Calculated properties

According to r²SCAN, ZrTi$_{7}$N$_{4}$ (No. 38) (uniaxial strain ε = +0.8% along [100]) has an a of 6.178 Å, a b of 6.990 Å, a cell parameter along the c axis of 7.156 Å, a mass per unit volume of 5.183 g cm⁻³, a nearest-neighbor distance averaged over all atoms of 2.079 Å and a shortest bond length from N to its first coordination sphere of 2.042 Å.

According to r²SCAN, MgGaSiN$_{3}$ (No. 9) (-1% (001) biaxial strain) has an atomic volume of 11 Å^3/atom.

According to TM, Cu$_{2}$MoCl$_{6}$ (No. 148) has a magnetic moment per atom of 0.2 Bohr magnetons per atom.

At the PBEsol+D3 level, LaAgGa$_{2}$Al (No. 119) shows a DOS near E$_{F}$ (about ±0.2 eV) of 0.241 states/eV per atom.

According to PBEsol+DMFT, Co$_{3}$Ni$_{3}$Pd$_{2}$ (No. 47) has a largest persistent d-electron local moment in the paramagnet of 1.553 μB, a maximum short-time (τ = 0) d-shell moment of 1.858 μB and a mass enhancement m*/m of 3.886.

According to HSE, KAuCdS$_{2}$ (No. 13) (uniaxial strain ε = +0.5% along [100]) has a calculated band gap E$_{g}$ of 3.0 eV.

At the GGA-PBEsol level, NaAlS$_{2}$ (No. 160) (remark: without LO-TO splitting) shows a highest optical phonon frequency at Γ of 443 cm^-1.

According to HSE, Ge1 Li2 S2 Se2 Zn1 (#42) (remark: doubtful: it includes the strain energy of another functional's geometry) has a heat of formation of -0.9 eV/atom.